Calculations on a metal-ferroelectric-metal stack of (001)-oriented Pca2_1 Hf0.5Zr0.5O2 and Si-terminated CoSi2(001) at zero bias (8 cation planes thick, ordered alloy, fluorite-type CoSi2 strained to fit the film, abrupt single-domain model, polarization counted from cubic fluorite, with 1/2 O added and 1/2 H added for each outermost cation at its top interface, polarized toward the top interface) with r2SCAN+rVV10 (remark: not checked against measurements; the electrode is strained by up to 5.1%; an electrode reconstructed; includes any change in the interface's reconstruction) yield a ΔE (stoichiometric to hydroxylated interface, O2 and H2 references, 0 K, uncorrected) of -4.09 eV per OH added.